Computed values

We ran ωB97X-D3(BJ) on the TS for gas-phase activation of HCl by PtCl2(CO) via oxidative addition to form PtHCl3(CO) (on the singlet surface) and found that its magnitude of the imaginary frequency is 645 cm-1, its Cl-Cl distance (additional bond between the two reactants) is 4.59 Å, its Cl-Cl Mayer bond order (additional bond between the two reactants) is 0.12 and its total Hirshfeld charge on the first reactant's atoms is 0.06 e. When the transition state of the gas-phase ligand exchange Ir(acac)(CO)2 + AlH3 → IrH(CO)2 + AlH2(acac) (singlet path, step 1 of 2; acac: acetylacetonate) is calculated with ωB97X-D3(BJ), the magnitude of the imaginary frequency is 57 cm-1, the Ir-Al distance (additional bond between the two reactants) is 2.78 Å, the Ir-Al Mayer bond order (additional bond between the two reactants) is 0.15 and the total Hirshfeld charge on the first reactant's atoms is 0.15 e. We ran ωB97X-D3(BJ) on the transition state of the gas-phase ligand exchange Hf(N(CH3)2)4 + BH3 → HfH(N(CH3)2)3 + BH2N(CH3)2 (step 2 of 2 on the singlet surface) and found that its magnitude of the imaginary frequency is 75 cm-1, its Hf-B distance (additional bond between the two reactants) is 2.56 Å, its Hf-B Mayer bond order (additional bond between the two reactants) is 0.37, its Hf-H distance (additional bond between the two reactants) is 2.09 Å, its Hf-H Mayer bond order (additional bond between the two reactants) is 0.31 and its total Hirshfeld charge on the first reactant's atoms is 0.21 e. We ran ωB97X-D3(BJ) on the transition state of the gas-phase protolysis Pt(CH3)2(cod) + HI → Pt(CH3)(cod)I + CH4 (singlet path; cod: 1,5-cyclooctadiene) and found that its magnitude of the imaginary frequency is 1092 cm-1, its Pt-H distance (additional bond between the two reactants) is 1.90 Å, its Pt-H Mayer bond order (additional bond between the two reactants) is 0.18 and its total Hirshfeld charge on the first reactant's atoms is 0.31 e. We ran ωB97X-D3(BJ) on the transition state of the gas-phase ligand exchange TaF5 + SiH3N(CH3)2 → Ta(N(CH3)2)F4 + SiH3F (on the singlet surface) and found that its magnitude of the imaginary frequency is 132 cm-1 and its total Hirshfeld charge on the first reactant's atoms is -0.08 e. When the transition state for the gas-phase protolysis reaction HfCl4 + HCOOH → Hf(HCOO)Cl3 + HCl (on the singlet surface) is calculated with ωB97X-D3(BJ), the magnitude of the imaginary frequency is 129 cm-1 and the total Hirshfeld charge on the first reactant's atoms is 0.09 e. When the transition state of the gas-phase ligand exchange Rh(acac)3 + BH3 → RhH(acac)2 + BH2OC(CH3)(CHC(CH3)(O)) (singlet path, step 1 of 2; acac: acetylacetonate) is calculated with ωB97X-D3(BJ), the magnitude of the imaginary frequency is 278 cm-1 and the total Hirshfeld charge on the first reactant's atoms is 0.38 e. When the transition state of the gas-phase abstraction MoH2Cp2 + OH → MoHCp2 + H2O (reaction path with spin multiplicity 2) is calculated with ωB97X-D3(BJ), the magnitude of the imaginary frequency is 145 cm-1, the total Hirshfeld charge on the first reactant's atoms is 0.10 e and the net spin population on the first reactant's atoms is 0.07. When the transition state of the gas-phase ligand exchange TiI4 + SiH3N(CH3)2 → Ti(N(CH3)2)I3 + SiH3I (on the singlet surface) is calculated with ωB97X-D3(BJ), the magnitude of the imaginary frequency is 104 cm-1 and the total Hirshfeld charge on the first reactant's atoms is 0.01 e. When the transition state for C6H5NH2 + SiH(NH2)3 → H2 + Si(NH2)3(NHC6H5) in the gas phase (singlet path; second reactant: a molecular model of a hydride on nitride; surface modeled: silicon nitride) is calculated with ωB97X-D3(BJ), the magnitude of the imaginary frequency is 1339 cm-1, the H-Si distance (additional bond between the two reactants) is 1.95 Å, the H-Si Mayer bond order (additional bond between the two reactants) is 0.20 and the total Hirshfeld charge on the first reactant's atoms is 0.11 e. When the gas-phase transition state [WF6···Si(NH2)(OSiH3)3]‡ leading to W(NHSi(OSiH3)3)F5 + HF (singlet path; second reactant: a molecular model of an amino group on oxide; surface modeled: silicon oxynitride) is calculated with ωB97X-D3(BJ), the magnitude of the imaginary frequency is 158 cm-1 and the total Hirshfeld charge on the first reactant's atoms is -0.04 e. When the transition state of the gas-phase ligand exchange Rh(CH2CHCHCH2)Cp + AlCl3 → Rh(CH2CHCHCH2)Cl + AlCpCl2 (step 1 of 2 on the singlet surface) is calculated with ωB97X-D3(BJ), the magnitude of the imaginary frequency is 88 cm-1 and the total Hirshfeld charge on the first reactant's atoms is 0.35 e.